DFT results

At the HSE06 level, Dy_Zr in zirconium dioxide (ZrO2) [Pca2_1] (remark: 4f levels left out) shows a transition level ε(+/-) measured from the VBM of 0.84 eV and a transition level ε(+/-) measured down from the CBM of 4.66 eV.